Simulation summary

[DFT-PBEsol] TiW2Re (Immm), (001)-oriented surface: surface energy = 3.3 J/m2
[DFT (r2SCAN)] MgGa2SnAs4 (I-4), (121)-oriented surface: surface energy = 0.8 J/m2
[DFT (r2SCAN)] CsCuO2 (Cmcm), neutral O vacancy: change of the net moment by a vacancy = 0.00 μB
[r²SCAN+rVV10] orthorhombic platinum silicide (Pnma), (011)-oriented surface: work function = 5.0 eV; vs experiment: PtSi (Pnma): work function 4.97 eV
[DFT (r2SCAN)] Sc2Ta2C3 (R-3m): volume = 13 Å³/atom
[r²SCAN with the RPA's correction] CaZrN2 (R-3m), neutral N vacancy: energy of a vacancy of N with the RPA's correction = 3.17 eV
[DFT (r2SCAN)] V3C (Cmcm), (010)-oriented surface: work function = 4.3 eV
[hybrid DFT (HSE06)] arsenopyrite-type RuSbS: complexity factor of the holes in HSE06 = 2.1, hole mass in HSE06, in the lightest direction = 0.44 mₑ, hole mass in HSE06, in the heaviest direction = 1.61 mₑ, least vertical distance from the holes' band to the next, near its edge, in HSE06 = 0.05 eV, assured complexity factor of the holes in HSE06 = 2.1, assured density-of-states mass of the holes in HSE06 = 1.11 mₑ
[DFT-PBEsol] Ti6ZnSb (Pm-3), (201) surface: work function = 4.0 eV
[DFT (r2SCAN)] Rh2Te3 (R-3c): net magnetic moment = 0.0 μB/atom
[DFT (r2SCAN)] YCu5Sn (Pnma): formation energy = -0.3 eV/atom
[DFT (r2SCAN)] Hf2Ti3Ge4 (P21/c): formation energy = -0.8 eV/atom